First-principles data

SiO2 α-cristobalite (101) with 4.9 Q3 silanols per nm², subsequently modified by adding 4.9 HF per nm², recoil ejection of F from the surface, kick along the outward normal to the F atom, which has no covalent bonds to the surface and lies 1.97 Å below the highest atom, 1.63 nm² cell at 0 K by r2SCAN molecular dynamics (remark: not checked against measurements; may be off, as the trajectory didn't conserve energy well) => outward E_kin of HF after escape (estimate for 3.608 eV recoil) 0.28 eV